Calculated properties

According to HSE06 hybrid DFT, the Ga–S complex (Ga_{Ge}–S_{Ge}) in diamond-cubic germanium in Fd-3m, no. 227 (at the measured lattice, charge 0, spin 1/2, about C3v symmetry, nucleus: Ge with 4 Ge at 2.45 Å, 7.94 Å from the atom with the most spin, mean of 6 alike) (remark: the cell is far too small for this state; sensitive to the k-mesh; the isotropic part lacks core polarization) has a ⁷³Ge Fermi contact hyperfine interaction of -12.2 MHz and a uniaxial part (A∥ − A_iso)/2 of the Ge-73 hyperfine tensor of -0.24 MHz.
At the DD-PBE0 on HSE06 geometries level, substitutional Cd on the Ge site in argutite (germanium oxide) (charge 0, spin 1, about D2h symmetry, nucleus: Ge with 6 O at 1.84 to 1.91 Å, 3.48 Å from the atom with the most spin, mean of 4 alike) (remark: the isotropic part lacks core polarization) shows a ⁷³Ge Fermi contact hyperfine interaction of 3.28 MHz and a uniaxial part (A∥ − A_iso)/2 of the Ge-73 hyperfine tensor of -0.16 MHz.